Formula & System & Theory & Remark & Hirshfeld moment on Fe [μ_B] & Total spin moment of the cell [μ_B] \\
\hline
one iron atom on an unsupported 1T-HfSe$_{2}$ monolayer with two selenium vacancies, one on each side, at the closest possible distance & where it lands & r2SCAN+rVV10 & the spin state depends on the k-mesh & 2.49 & 0 \\